Simulation summary

| compound | symmetry | system | functional | remark | result | experiment |
|---|---|---|---|---|---|---|
| monoclinic hafnium oxide | P21/c, No. 14 | tungsten-vacancy pair (W_Hf–Vac_O), 4-fold Hf-coordinated O site, mean distance 2.20 Å, total magnetic moment 2 μB for q = 0 and 3 μB for q = -1, metastable configuration for q = -1 | r2SCAN + one-dimensional multiphonon theory with HSE06 coupling | from an extrapolated curve; such values missed their lab check badly, and real capture can be far faster | direct nonradiative multiphonon electron capture cross section at T = 300 K, initial charge state 0 5.9e-16 cm² | - |
| (111)-oriented polar orthorhombic HfO2 (space group Pca2_1) between short-circuited (0001)-oriented ruthenium electrodes | - | 6 cation planes thick, hcp Ru strained to fit the film, abrupt single-domain model, polarization counted from cubic fluorite, polarized from bottom to top, with one O vacancy just under cation plane 6 from the bottom (by its place in the cubic fluorite), on a site that is threefold in the bulk, one per 45 Å², neutral cell | PBEsol with a finer k-mesh on r2SCAN+rVV10 geometries | not checked against measurements | vacancy creation energy referred to O2 at 0 K, with no correction 4.80 eV | - |
| reaction Ir(EtCp)(cod)* → Ir(cod)* + (EtCp)* on Ir(211) precovered with 5.5 H per nm² | - | 1.82 nm² cell, cod: 1,5-cyclooctadiene | harmonic transition-state theory on optB88-vdW//rev-vdW-DF2 | the same calculation in rev-vdW-DF2 missed its lab check on clean surfaces' barriers; an adsorbate's ring lies on the surface, and has nearly left its metal; the barrier may be far too high, as the path may not begin at the reactant's lowest pose; DFT didn't follow the whole path; may be too fast, as any rise to the separated fragments isn't counted | log10 of the rate constant of the forward reaction in s⁻¹ at 200 °C -8.4; log10 of the rate constant of the forward reaction in s⁻¹ at 300 °C -4.2; log10 of the rate constant of the forward reaction in s⁻¹ at 400 °C -1.2 | - |
| W | Im-3m | (701) surface, unreconstructed, vicinal to (100) | PBEsol | not checked against measurements | work function φ 4.2 eV | W (Im-3m): work function = 4.53 eV (clean surface) |
| InGaZnO4 (amorphous, low density, 5.24 g/cm³) | - | O atom (bonded to 1 Ga and 3 Zn; to 1 Ga and 2 Zn without the defect; 2.57 Å from the defect) at an O vacancy with one H 2.6 Å away (charge -1; as H on metal; the missing O was bonded to 2 In and 2 Zn; the metals nearest to the vacant site are In at 1.6 Å, In at 2.0 Å, Zn at 2.2 Å, Zn at 2.3 Å and Ga at 3.4 Å) | r²SCAN | such values missed their lab check; a learned potential made the glass; metals trap two of the electrons, and in HSE06 such forms are almost never as stable as charge +1 | ¹⁷O QCC (C_Q) 3.89 MHz; asymmetry parameter η of the electric field gradient tensor 0.54 | - |
| Si0.5Ge0.5(100) surface with OH on the dimer Si and H on the dimer Ge, in a zigzag pattern along each row | - | band of the O-H stretch of OH bonded to Si (2 modes per cell) at the reacting site before the step O-H* + Hf(NMe2)4 → O-Hf(NMe2)3* + HNMe2, computational cell 1.2 nm² in area | r2SCAN+rVV10 | one random arrangement of the alloy | average length of the stretching bonds 0.962 Å; axial component of the bond's Cartesian interatomic force constant 49.6 eV/Å² | - |
| amorphous gallium zinc oxide with an atomic Ga:Zn ratio of 5:1 | - | O atom (bonded to 3 Ga and 1 Zn at 1.87 to 2.49 Å), pristine structure from quench run 8 | r²SCAN | such values missed their lab check; a learned potential made the glass | ¹⁷O QCC (C_Q) 3.97 MHz; asymmetry parameter η of the electric field gradient tensor 0.23 | - |
| reaction Ru(PhEt)(chd)* → Ru(PhEt)* + chd* on Ru(0001) precovered with 7.5 O per nm² | - | 1.59 nm² cell, PhEt: ethylbenzene, chd: 1,3-cyclohexadiene | harmonic transition-state theory on rev-vdW-DF2 | this method missed its lab check on clean surfaces' barriers; the path may rise further; only an estimate, as no saddle converged; may be too fast, as any rise to the separated fragments isn't counted | log10 of the rate constant of the forward reaction in s⁻¹ at 200 °C -1.6; log10 of the rate constant of the forward reaction in s⁻¹ at 300 °C 0.9; log10 of the rate constant of the forward reaction in s⁻¹ at 400 °C 2.6 | - |
| amorphous gallium zinc oxide with an atomic Ga:Zn ratio of 2:1 | - | O atom (bonded to 2 Ga and 1 Zn; 2.46 Å from the defect) at interstitial H (charge +1; as a hydroxyl; nearest metals Ga at 2.3 Å, Zn at 2.4 Å, Ga at 2.5 Å, Ga at 2.5 Å and Zn at 2.6 Å) | LAK on r2SCAN geometries | such values missed their lab check; a learned potential made the glass | ¹⁷O QCC (C_Q) 5.05 MHz | - |
| Ge dangling bond with three Ge back-bonds in the near-interface region of Ge(001) covered by GeO2 | - | 1.5 Å into the Ge from interface 2, total charge 0, reaction: Ge-H + HF → Ge-F + H2 | RPBE + transition-state theory with a kT/h prefactor | one path at one site in one model; the reactants have a lower arrangement; not checked against measurements | decadic logarithm of the forward rate constant in 1/s, corrected for zero-point energy, at 125 °C -4.6; decadic logarithm of the forward rate constant in 1/s, corrected for zero-point energy, at 400 °C 2.8 | - |
| reaction NiCp(NO)(g) + Al(CH3)3(g) → NiAl(s) + CpH(g) + CO(g) + 1/2 N2(g) + 2 CH4(g) | - | - | ωB97M(2) with measured sublimation enthalpies and rev-vdW-DF2's formation energy of the solid | the same calculation in ωB97M-V missed its lab check | enthalpy change of the reaction at 298 K -3.01 eV | - |
| monoclinic ZrO2 | P21/c | Cl on O's site next to interstitial O, charge -2, spin 1/2, on the O site with 3 Zr at a mean 2.09 Å, about C1 symmetry, nucleus: Zr with 6 O at 2.11 to 2.28 Å and 1 Cl at 2.48 Å, with the most spin | r2SCAN on HSE06 geometries | not checked against measurements | ⁹¹Zr nuclear quadrupole coupling constant (NQCC) -25.2 MHz | - |
| amorphous In-Ga-Zn oxide (In:Ga:Zn = 10:1:1) | - | O atom (bonded to 3 In and 1 Zn; 3.04 Å from the defect) at an O vacancy holding two H (charge 0; as two H on metals; the missing O was bonded to 3 In and 1 Ga; nearest metals Ga at 1.8 Å, In at 2.3 Å, In at 2.4 Å, In at 2.5 Å and In at 3.6 Å) | HSE06 on r2SCAN geometries | such values missed their lab check; a learned potential made the glass; includes a lasting rearrangement of the glass | ¹⁷O QCC (C_Q) 3.44 MHz | - |
| Pca2₁ Hf0.5Zr0.5O2 with 3.12% Sc on cation sites and 1.56% F on anion sites | - | mechanically free, single SQS configuration Zr16Hf15ScO63F, uniform polarization flip, spacer layers turn polar and polar layers turn into spacers | PBEsol | not checked against measurements | total energy change on polarization reversal with the dopant configuration frozen 16.6 meV per formula unit; ½ΔP on switching, c-axis component 53.3 μC/cm² | - |
| diamond cubic Si | Fd-3m | Ir on Si's site, net spin 0 μB at charge +1 and 1 μB at charge 0 | DD-r2SCAN | - | mass-weighted atomic displacement between the relaxed +1 and 0 charge states 2.10 amu^½ Å; maximum atomic displacement between charge states +1 and 0 0.12 Å | - |
| aqueous cleavage of the Sn-O bond of Sn(CH3)(OH)2-OSn(OH)2CH3 (a cluster model of a tin-oxo resist) by HO2⁻ (keeping its O-O bond) | - | with 3 extra explicit water molecules and 1 M etchant, route where the new group first attaches to the metal | ωB97M-V/C-PCM//B3LYP-D4 | this method missed its lab check; the change with temperature is unreliable; a lower path may exist; the metal has fewer neighbors than in many solids, so may react far more easily than its film; the metal may hold too few waters; ωB97M-V's barriers on metals are below measured ones; forms with a further bridge, which can be much lower, were left out | per-bond log10 TST rate (rate in s⁻¹) for 1 M etchant at T = 80 °C 7.5 | - |
| β-gallium oxide | - | iridium substitutional on gallium, neutral defects on octahedrally coordinated Ga sites at 1×10²⁰ cm⁻³, orientation-averaged | PBEsol (partly with r2SCAN force constants) + T-matrix and Boltzmann transport | the same calculation in r2SCAN missed its lab check; probably a little high, from the phonon mesh | relative decrease in lattice thermal conductivity κ_L at 300 K 9.7 %; defect contribution to the thermal resistivity at 300 K 6.3 m K/kW | - |
| outward diffusion of P at the Si-terminated hexagonal MoSi2(10-11) surface | - | 1.4 P atoms/nm², from its most stable site up to 2.15 Å deep to that on the surface | r2SCAN+rVV10 + harmonic transition-state theory on rescaled rev-vdW-DF2 geometries and vibrations | not checked against measurements; a host atom moved far off its site; metastable, as a structure with a displaced host atom lies over 1 eV lower; the saddle leads to a state with a displaced host atom | log₁₀ rate constant (s⁻¹) at 200 °C 4.7; log₁₀ rate constant (s⁻¹) at 300 °C 6.2; log₁₀ rate constant (s⁻¹) at 400 °C 7.2 | - |
| nickel monosilicide | Pnma, No. 62 | antimony impurity atoms dissolved, rich limits from the elemental reference phases or the onset of spontaneous vacancy formation, neglecting secondary compound phases | optB86b-vdW on r2SCAN geometries | the same calculation in r2SCAN missed its lab check; this route is in doubt | Q (V_Si mechanism, equilibrium, Ni-rich, from the most stable site) 1.75 eV; Q (V_Si mechanism, equilibrium, Si-rich, from the most stable site) 2.73 eV | - |
| fluorinated MgO(111) with 13.1 bridging F per nm² and 2.2 adsorbed HF per nm² | - | reaction HF(g) → HF(surface, split or whole), periodic surface cell, 0.92 nm² in area | r2SCAN+rVV10 | not checked against measurements | average reaction energy from zero to this coverage -0.30 eV; coverage-averaged reaction energy, 1.1 nm⁻² → this coverage -0.44 eV | - |
| zinc blende cadmium telluride | - | magnesium substitutional on cadmium | r2SCAN+rVV10 | - | magnesium Bader net charge at a total defect charge of 0 1.60 e | - |
| amorphous 2:1:3 indium-gallium-zinc oxide | - | Zn atom (bonded to 4 O; 3.83 Å from the defect) at an O vacancy (charge 0; the missing O was bonded to 1 In and 2 Zn; nearest metals Zn at 1.2 Å, In at 1.8 Å, Zn at 2.5 Å, Zn at 3.3 Å and Zn at 3.3 Å) | r²SCAN | not checked against measurements; a learned potential made the glass; with the core hole its sign may differ | initial-state zinc 1s core-electron binding energy minus its mean value in the film without defects -0.28 eV; change in the atom's initial-state Zn 1s binding energy on introducing the defect 0.13 eV | - |
| Ag(111) clean surface | - | reaction TiCl4 → TiCl3* + Cl* (dissociative adsorption), slab model with a 1.15 nm² lateral cell | r2SCAN+rVV10 | not checked against measurements | adsorption energy prior to reaction, negative for binding -0.89 eV; reaction energy relative to the separated reactants -0.57 eV | - |
| hexagonal gallium nitride | - | lithium-manganese pair (Li_Ga–Mn_Ga), charge 0, spin 1, about Cs symmetry, nucleus: Mn with 4 N at 1.71 to 1.84 Å, part of the defect and with the most spin | r2SCAN on HSE06 geometries | not checked against measurements; the sign means little, as η is near 1 | ⁵⁵Mn quadrupole coupling constant C_Q 15.3 MHz | - |